Computed values

BeGePAs [I212121, no. 24] was studied in DFT (PBEsol), where its bulk modulus equals 82 GPa.
Mg2Zn2CdO5 [Cm, no. 8] was studied in HSE06 hybrid DFT, where its bulk modulus equals 127 GPa.
Within PET-MAD-S 1.6 (machine-learned potential), WNb6Pd [I4/mmm, no. 139] is found to have a bulk modulus of 151 GPa.
Within MACE-MPA-0 (machine-learned potential), Ga3AlSbP3 [Pm, no. 6] is found to have a bulk modulus of 73 GPa.
ScPtCu [Cmcm, no. 63] was studied in DFT (PBEsol), where its bulk modulus equals 147 GPa.
Within DFT (PBEsol), V2IrRh5 [I4/mmm, no. 139] is found to have a bulk modulus of 299 GPa.
Within SevenNet-0 (machine-learned potential), La2Pd2PSbO2 [P4mm, no. 99] (remark: doubtful: it relaxed to a cell whose proportions differ from the given one's by over 8%) is found to have a bulk modulus of 85 GPa.
InGa2AlN2As2 [Cm, no. 8] was studied in DFT (PBEsol), where its bulk modulus equals 102 GPa.
Y3RuZn2 [P4/mmm] was studied in rev-vdW-DF2, where its bulk modulus equals 76 GPa.
Within DFT (PBEsol), Rb2SnH6 [P-3m1, no. 164] is found to have a bulk modulus of 19 GPa.
ScTaN2O [Fmm2, no. 42] was studied in DFT (PBEsol), where its bulk modulus equals 122 GPa.
TaPtCu [P-6m2] was studied in MACE-MPA-0 (machine-learned potential), where its bulk modulus equals 236 GPa.
Within DFT (PBEsol), TiTa2Ru [Immm, no. 71] is found to have a bulk modulus of 215 GPa.
Hf2Ni2GaSb [I-42d] was studied in DFT (PBEsol), where its bulk modulus equals 144 GPa.
WIrO4 [Cmmm, no. 65] was studied in DFT (PBEsol), where its bulk modulus equals 292 GPa.
Within optB88-vdW, TaNbW2 [Fm-3m, no. 225] is found to have a bulk modulus of 245 GPa.
Ga2AlB2N5 [Cm, no. 8] was studied in MACE-MPA-0 (machine-learned potential), where its bulk modulus equals 213 GPa.
HfZn2Si [P4/mmm, no. 123] was studied in HSE06 hybrid DFT, where its bulk modulus equals 116 GPa.
V3CrW2 [Amm2, no. 38] was studied in DFT (PBEsol), where its bulk modulus equals 250 GPa.
ZrPd2Zn [P63/mmc, no. 194] was studied in DFT (PBEsol), where its bulk modulus equals 159 GPa.
TaFeCoSi [F-43m] was studied in BEEF-vdW, where its bulk modulus equals 230 GPa.
Within PET-OMAD-S (machine-learned potential), ZrTe4 [P4/mcc] is found to have a bulk modulus of 31 GPa.
Ti2MoC [C2/m] was studied in MACE-MPA-0 (machine-learned potential), where its bulk modulus equals 175 GPa.
CuSiAsSe [R3m, no. 160] was studied in SevenNet-0 (machine-learned potential), where its bulk modulus equals 64 GPa.
Within DFT (PBEsol), Ag2SbS3 [Imm2, no. 44] is found to have a bulk modulus of 40 GPa.
Within HSE06 hybrid DFT, Rh2Ni2Mg3In [Fmmm, no. 69] is found to have a bulk modulus of 125 GPa.
KInP2S6 [Imm2] was studied in DFT (PBEsol), where its bulk modulus equals 15 GPa.
Within PBE0, CdHgZn2Se3Te [P1, no. 1] is found to have a bulk modulus of 53 GPa.
LiSi2P3 [Imm2, no. 44] was studied in DFT (PBEsol), where its bulk modulus equals 67 GPa.
Mg3Hf2ZrNi6 [Immm] was studied in DFT (PBEsol), where its bulk modulus equals 136 GPa.
ScIn5N6 [P3m1, no. 156] was studied in DFT (PBEsol), where its bulk modulus equals 138 GPa.
Within SevenNet-0 (machine-learned potential), BaPbBO3Br [P3, no. 143] is found to have a bulk modulus of 20 GPa.